Al₄PAsSb₂(112̄0) slab (space group R3m), 8.4-Å-thick slab by PBE → VBM depth below vacuum 5.07 eV
MgCl₂ (anhydrous magnesium chloride) (space group Pmma), two-dimensional (2D) nanosheet, 2-layer-thick film by TPSS → VBM depth below vacuum 7.65 eV
NaBiS₂ (sodium bismuth disulfide), thin (112̄0)-oriented layer, approximately 8 Å thick, {110} in cubic notation, with antimony replacing the outermost bismuth by HSE06 → VBM depth below vacuum 5.26 eV
Si₂CGe(100) slab (space group Pmn2₁), 8.4-Å-thick slab by PBEsol → VBM depth below vacuum 4.78 eV